crystal  system  theory  remark  result
Ge–O bond scission by H$_{3}$PO$_{4}$ in water for GeH(GeH$_{3}$)$_{2}$–OH (a cluster model of Ge)  3 further explicit waters, etchant at 1 mol/L, associative path  PBE0-D3(BJ)/SMD//B3LYP-D4  this method missed its lab check; rough, as its top isn't a saddle  log₁₀(k$_{TST}$/s⁻¹) per bond (25 °C, [etchant] = 1 M) 4.0
an N dangling bond (backed by two Si) near the interface of Si3N4 on GaN(1-100)  1.5 Å into the amorphous Si3N4 from interface 1  r²SCAN  one site in one model; the same calculation in HSE06 missed its lab check  effective correlation energy U for defect charge q = 0 0.99 eV
tetragonal GeO$_{2}$  Si$_{Ge}$–Al$_{Ge}$, in its lowest form at each charge  HSE  the supercell may bias an open shell's anisotropy; its two charges lie on unlike sites or axes; not checked against measurements  (0/-1) charge transition level above the VBM at -1.5% hydrostatic volume change 0.371 eV; (0/-1) charge transition level above the VBM at +1.5% hydrostatic volume change 0.406 eV; (0/-1) charge transition level above the VBM at -2% biaxial strain in the (001) plane 0.360 eV; (0/-1) charge transition level above the VBM at +2% biaxial strain in the (001) plane 0.434 eV; Fermi level above E$_{V}$ at which the stable charge state changes between 0 and -1, at -1% strain under uniaxial stress along [100] 0.391 eV; Fermi level above E$_{V}$ at which the stable charge state changes between 0 and -1, at +1% strain under uniaxial stress along [100] 0.400 eV
MoO$_{2}$Cl$_{2}$ on the bare nickel (100) surface  coverage 1.04 per nm², intact  rev-vdW-DF2  at best metastable, as a reacted form is lower in r2SCAN+rVV10  shortest bond from adsorbate Mo to surface Ni 2.47 Å